Formula, Functional, Remark, Migration barrier of the pair of substitutional Cl and a vacancy on Au sites (along [1-10]) [eV], Migration barrier of the pair of substitutional Cl and a vacancy on Au sites (along [33-2]) [eV], Migration barrier of the Cl interstitial or interstitialcy (along [1-10]) [eV], Migration barrier of the Cl interstitial or interstitialcy (along [33-2]) [eV]
Cl diffusion along the Σ11 (113)[1-10] symmetric tilt grain boundary in fcc Au, RPBE, the same calculation in r2SCAN missed its lab check, 0.72, 0.91, 0.18, 0.29